First-principles data

chalcopyrite copper gallium disulfide
functional: DFT-r2SCAN
formation energy per atom: -0.71 eV/atom

YMnAl (space group Imma)
functional: r2SCAN+rVV10
specific surface energy of the easiest face in its most favourable termination: 1.21 J/m2
work function ϕ of the energetically favoured termination of the easiest-to-form crystal face: 3.27 eV

chalcopyrite BeGeAs2
functional: DFT-r2SCAN
volume: 19.8 Å^3/atom

ZnBa2O3 (space group C2/c), Co_{i}
functional: r2SCAN, against HSE06's band edges
donor transition level below the conduction band minimum: 1.17 eV
defect acceptor level above the valence band edge: 3.95 eV
min(E_T − E_V, E_C − E_T) for the deepest defect level: 1.67 eV